ZnTi$_2$O$_2$(PO$_4$)$_2$ (space group No. 43) by r2SCAN → rms displacement along one axis at 298 K (Zn) 0.108 Å, rms displacement along one axis at 298 K (Ti) 0.074 Å, rms displacement along one axis at 298 K (P) 0.078 Å, rms displacement along one axis at 298 K (O) 0.107 Å
WMo$_2$Te$_6$ (tungsten molybdenum telluride) (space group No. 156) by HSE06 + spin-orbit coupling → undoped conductivity over relaxation time (c, 600 K) 0.00026 ×10¹⁸ per Ω m s, undoped conductivity over relaxation time (c, 900 K) 0.0061 ×10¹⁸ per Ω m s
Ba$_2$Pt$_6$GaB (barium platinum gallium boride) (space group No. 166) by r2SCAN → field gradient Vzz (B) 0.01 ×10²¹ V/m²
Sc2RhPt9 (space group P4/mmm) by r²SCAN + spin-orbit coupling → magnetic anisotropy constant -4.00 MJ/m³, magnetic anisotropy energy -4.6 meV per magnetic atom
CuS (0001) contact to AlInP$_2$ (112) [zincblende (110)] by r²SCAN+rVV10 with HSE06 band edges (remark: this method failed a lab check: a barrier's change between two metals on one substrate) → electron barrier 1.00 eV, hole barrier 1.19 eV
CrTiTaO$_6$ (chromium titanium tantalum oxide) (space group No. 163) by r²SCAN + spin-orbit coupling → orbital moments (spins along c, Cr) -0.033 μB, orbital moments (spins along [1 −1 0], Cr) -0.030 μB
Sr-Ir-Pt compound SrIrPt (space group No. 74), 193Ir Mössbauer spectrum by r2SCAN → quadrupole splitting (Ir) -2.61 mm/s, field gradient Vzz (Ir) -16.9 ×10²¹ V/m², field gradient's asymmetry (Ir) 0.03
Mg-Pt-Au compound Mg$_6$PtAu (space group No. 166), 197Au Mössbauer spectrum by r2SCAN → quadrupole splitting (Au) 0.07 mm/s
BaB$_2$Se$_6$ (space group No. 64) by r²SCAN + spin-orbit coupling → undoped Seebeck coefficient (900 K) 82 μV/K
Mg-Ni-Ir compound MgNiIr (space group No. 74) by r2SCAN → field gradient Vzz (Ir) -17.5 ×10²¹ V/m², field gradient's asymmetry (Ir) 0.20, quadrupole coupling size (Ir) 345 MHz, highest NQR line (Ir) 174 MHz
EuCuP (europium copper phosphide) (space group No. 194) by r²SCAN+U → mean field temperature 51 K, Curie Weiss temperature 51 K, magnon bandwidth 5.9 meV, spin wave stiffness 19 meV Å², exchange stiffness 0.94 pJ/m
Sr$_2$(CN$_2$)F$_2$ (space group No. 164), at 300 kelvin by r2SCAN → four phonon percent of heat carrying phonons scattering 8, tunnelling percent of conductivity 3
La-Rh-Ir-Ga compound LaRhIrGa$_2$ (space group No. 119) by r2SCAN → field gradient Vzz (Ir) 9.78 ×10²¹ V/m², field gradient's asymmetry (Ir) 0.00, quadrupole coupling size (Ir) 193 MHz, highest NQR line (Ir) 96.5 MHz
K$_2$SeBr$_6$ (space group No. 128), bromine-site vacancy (V$_{Br}$), Wyckoff site 8h, x = 0.21, y = 0.3, z = 0 by DD-RSH-CAM → transition level above valence band (+1/0) 1.69 eV, transition level below conduction band (+1/0) 1.52 eV, transition level above valence band (0/-1) 2.14 eV, transition level below conduction band (0/-1) 1.07 eV
BaMnV$_2$O$_8$ (barium manganese vanadium oxide) (space group No. 147) by r²SCAN + spin-orbit coupling → orbital moments (spins along c, Mn) -0.016 μB, orbital moments (spins along a, Mn) -0.016 μB
CuMnRhSe$_4$ (copper manganese rhodium selenide) (space group No. 74) by r²SCAN + spin-orbit coupling → magnetic anisotropy constant 0.22 MJ/m³, magnetic anisotropy energy 0.19 meV per magnetic atom, magnetic anisotropy field 2.1 T, magnetic hardness parameter 2.03, bound on the energy product 13 kJ/m³
Pt2Zn3 (space group Fdd2) by r2SCAN → field gradient Vzz (Pt) -13.9 ×10²¹ V/m², field gradient's asymmetry (Pt) 0.24
Cr2FeIr (space group Immm) by r2SCAN → field gradient Vzz (Ir) 5.19 ×10²¹ V/m², field gradient's asymmetry (Ir) 0.74, quadrupole coupling size (Ir) 102 MHz, highest NQR line (Ir) 55.7 MHz
SrFeF5 (space group C2/c) by r²SCAN + spin-orbit coupling → magnetic anisotropy constant 0.068 MJ/m³, magnetic anisotropy energy 0.047 meV per magnetic atom
Ge5Te4S (space group Imm2), electrons by r²SCAN + spin-orbit coupling (remark: The undoped crystal's own electrons and holes change the coefficient by 10 μV/K or more up to 10¹⁹ per cm³ at 600 K and up to 10²⁰ at 900 K, and the second set's often at heavier doping and lower temperature too. Those values, of which some even have their sign reversed, hang on the gap, and on giving electrons and holes the same relaxation time. r2SCAN usually makes a gap too narrow) → Seebeck coefficient at 600 K (doping 1e+18 per cm³) 71 μV/K
ZrFe$_3$Ge$_2$ (zirconium iron germanide) (space group No. 194) by r²SCAN + spin-orbit coupling → magnetic anisotropy constant 0.12 MJ/m³, magnetic anisotropy energy 0.022 meV per magnetic atom
Y2Co3Ge (space group P63/mmc) by r²SCAN + spin-orbit coupling → orbital moments (spins along a, Y) -0.016 μB
Mo-Al compound MoAl$_5$ (space group No. 182), electron carriers by r²SCAN + spin-orbit coupling (remark: The undoped crystal's own electrons and holes change the coefficient by 10 μV/K or more up to 10²¹ per cm³ at 300 K, up to 10²¹ at 600 K and up to 10²¹ at 900 K, and the second set's often at heavier doping and lower temperature too. Those values hang on the overlap, and on giving electrons and holes the same relaxation time. HSE06 gives these bands no gap) → highest power factor over relaxation time (600 K) 0.017 ×10¹⁰ W/(m K² s), highest power factor over relaxation time (900 K) 0.078 ×10¹⁰ W/(m K² s)
Cr2Ta2O11 (space group R-3m), O vacancy, site 18h at 0.16 0.84 0.6 by HSE06 (remark: further charges may be stable) → transition level above valence band (+2/+1) 1.74 eV, transition level below conduction band (+2/+1) 1.43 eV
Nb (100) contact to ML BiOBr by r²SCAN+rVV10 with HSE06 band edges (remark: the sheet didn't stay whole; this method failed a lab check: a barrier's change between two contacts, against spectra) → electron barrier -0.867 eV
FeClF$_6$ (space group No. 4) by r²SCAN + spin-orbit coupling → orbital moments (spins along b, Fe) 0.012 μB, orbital moments (spins along [1 0 0.70], Fe) 0.012 μB
BaIrGe$_3$ (barium iridium germanide) (space group No. 107) by r2SCAN → field gradient Vzz (Ir) -1.21 ×10²¹ V/m², field gradient's asymmetry (Ir) 0.00
Ba-Pt-Au-Bi compound Ba$_2$PtAu$_6$Bi (space group No. 12) by r2SCAN → field gradient Vzz (Pt) -17.6 ×10²¹ V/m², field gradient's asymmetry (Pt) 0.33
Sc-Co-Cu compound Sc$_6$Co$_5$Cu (space group No. 71) by r2SCAN → magnon bandwidth 562 meV
Sr-Y-Au-Ga compound SrYAu$_2$Ga$_2$ (space group No. 164) by r2SCAN → field gradient Vzz (Au) 34.2 ×10²¹ V/m², field gradient's asymmetry (Au) 0.00, quadrupole coupling size (Au) 452 MHz, highest NQR line (Au) 226 MHz
BaIn$_2$O$_4$ (barium indium oxide) (space group No. 11), gadolinium atom occupying an indium lattice site (Gd$_{In}$), Wyckoff site 2e at 0.35, 0.25, 0.87, growth conditions giving the lowest defect formation energy by r²SCAN with HSE06 band edges → formation energy with Fermi level in mid gap 0.40 eV
Sr$_6$SnO$_8$ (strontium tin oxide) (space group No. 225), positive charge carriers (holes) by HSE06 + spin-orbit coupling → Seebeck coefficient at 900 K (doping 1e+18 per cm³) 877 μV/K, Seebeck coefficient at 900 K (doping 1e+19 per cm³) 678 μV/K, Seebeck coefficient at 900 K (doping 1e+20 per cm³) 480 μV/K, Seebeck coefficient at 900 K (doping 1e+21 per cm³) 286 μV/K